Calculated properties

formula  symmetry  case  theory  remark  result
orthorhombic nickel germanide (101)  -  no spin  DFT (r2SCAN)  -  surface energy 1.50 J/m²
Li₂Cr₂O₇ (lithium dichromate)  C2/c  -  DFT (r2SCAN)  -  bulk modulus 36 GPa
Gd₃Os  Pnma  -  DFT (r2SCAN)  the magnetic order is undecided  largest atomic moment 7.16 μB; magnetisation 0.00 T; size of the spin polarisation at Fermi level 0.00 %; lead of parallel spins over the best other order -9 meV per magnetic atom
Pr₂Ir₂Ga  C2/c  -  DFT (r2SCAN)  -  density 11.18 g/cm³; energy above competing phases -29 meV/atom; states at Fermi level 0.54 per eV per atom